| Compound | Space group | Case | Functional | Remark | Result |
|---|---|---|---|---|---|
| D022 NbAl$_3$ | - | As$_{\mathrm{Nb}}$, dopant: As, 11.1% | vdW-DF3-opt1 | - | average DOS within approximately ±0.4 eV of the Fermi level 0.228 states/eV per atom |
| (100) LaAgZn$_2$ surface | Pnma, orthorhombic | 10.5 Å thick film | HSE06 hybrid DFT | - | average DOS within approximately ±0.2 eV of the Fermi level 0.527 states/eV per atom |
| Mg$_4$Cd$_2$Y$_3$Ag$_3$ | Imm2, orthorhombic | - | SevenNet-0 (machine-learned potential) | - | E$_{form}$ -0.22 eV per atom |
| ScZr$_8$ | - | thin film exposing the (10$\bar{1}$0) face, ~7 Å slab cut parallel to {11-20} of the hexagonal parent structure, with Hf occupying the outermost Zr sites | HSE06 hybrid DFT | - | work function 4.26 eV |
| Fe2Si | P-62m | (10-10) surface, 16.7 Å film | DFT (PBEsol) | - | γ$_{surf}$ 2.65 J m-2 |
| ZrTi$_5$C$_6$ | C2/m, monoclinic | P$_{\mathrm{C}}$ (site 1 of 2), 1 out of 18 | DFT (PBEsol) | - | substitution energy 0.59 eV |
| Ba2SrLaRuZnO8 | Amm2 | - | r2SCAN meta-GGA | doubtful: the cell and its end members may not have kept one structure | enthalpy of mixing ΔH$_{mix}$ from the Amm2 end members Sr$_3$LaRuZnO$_8$ and Ba$_3$LaRuZnO$_8$ 16.73 meV atom⁻¹ |
| Ru3RhPt2 | P3m1 | (11-20) surface, 6.8 Å film | HSE06 hybrid DFT | - | work function 4.74 eV |
| Mg$_4$La$_6$BC | C2/m, monoclinic | - | DFT (PBEsol) | - | mass per unit volume 4.793 g/cm³; mean nearest-neighbour distance 2.763 Å; a-axis lattice constant 10.76 Å; lattice parameter b 7.239 Å; cell parameter along the c axis 8.903 Å; cell angle beta (conventional cell) 107.6 ° |
| KInS | Cmcm, orthorhombic | Se$_{\mathrm{S}}$, 1 out of 12 | DFT-LDA | doubtful: it includes the strain energy of another functional's geometry | substitution energy 0.39 eV |
| (100) TiNi$_2$Cu surface | Pmmn, orthorhombic | 8.3 Å thick film | EAM (force field) | - | γ$_{surf}$ 1.67 J m-2 |
| (0001) Ca$_3$Sn surface | P6$_3$/mmc, hexagonal | 11.1 Å thick film | mBEEF | doubtful: it includes the strain energy of another functional's geometry | γ$_{surf}$ 0.66 J m-2 |
| MgHgZn$_2$Te$_4$ | I$\bar{4}$, tetragonal | Li$_{\mathrm{Zn}}$ (site 1 of 2), 1 out of 8 | HSE06 hybrid DFT | doubtful | substitution energy 0.45 eV |
| shandite Co3Sn2Se2 | R-3m | neutral Co vacancy, 28-atom cell | HISS | doubtful | cell spin magnetic moment 15 μB |
| CdZn$_3$O$_4$ | R$\bar{3}$m, rhombohedral | Zn$_{\mathrm{Cd}}^{0}$, 32-atom cell, chemical potentials of the pure elements | DFT (PBEsol) | - | formation energy -0.47 eV |
| HfZrNb$_2$N$_4$ | P$\bar{6}$m2, hexagonal | Hf$_{\mathrm{Zr}}^{0}$, 32-atom cell, chemical potentials of the pure elements | r2SCAN meta-GGA | - | formation energy 0.11 eV |